DFT results

NbVMo2 (space group P4/mmm, no. 123) / rSCAN / DOS near E_F (about ±0.2 eV) 0.652 states/eV per atom / average Fermi velocity 6.702 10⁵ m/s
AlGaSb2O8 (space group P2, no. 3), under biaxial strain of +0.5% in the (001) plane / r2SCAN / volume per atom 10.3 Å³ per atom
L12 TiIr3 (space group Pm-3m, no. 221) / LDA / DOS near E_F (about ±0.2 eV) 0.649 states/eV per atom / average Fermi velocity 5.071 10⁵ m/s
Zn7Se3Te4 (space group R3m, no. 160) / r2SCAN / ρ_calc 5.490 g/cm^3 / mean nearest-neighbour distance 2.529 Å / lattice parameter a 4.194 Å / cell parameter along the c axis 71.77 Å / average Zn-site bond length (4 nearest neighbors) 2.568 Å
Cd3MgS3Te (space group R3m, no. 160) / LC-ωPBE / elastic modulus C33 97.86 GPa / elastic modulus C44 16.53 GPa / ν_VRH 0.360 / longitudinal wave speed c_L in a polycrystal 4.310 km/s / polycrystalline transverse sound velocity 2.014 km/s / Debye temperature from elastic wave velocities 227.7 K
SrYPtGa (space group Amm2), on the lattice of CaYPtGa / r2SCAN / DOS near E_F (about ±0.2 eV) 0.812 states/eV per atom / average Fermi velocity 2.972 10⁵ m/s / direction-averaged Drude plasma frequency 3.272 eV / directionally averaged resistivity–mean free path product 17.82 10⁻¹⁶ Ω m²
cristobalite-type AlPO4 (space group I-4, no. 82), under biaxial strain of -3% in the (001) plane, other dimensions fixed / LDA / strain energy per atom 4.119 meV atom⁻¹ / average in-plane stress (tensile positive) -1.065 GPa
SrCaLa4In2N2 (space group I4/mmm, no. 139), +3.6% axial strain along [110] at fixed cross-section / r²SCAN+SOC / DOS near E_F (about ±0.2 eV) 0.367 states/eV per atom / strain energy per atom 11.95 meV atom⁻¹ / uniaxial stress (+ tensile, − compressive) 3.790 GPa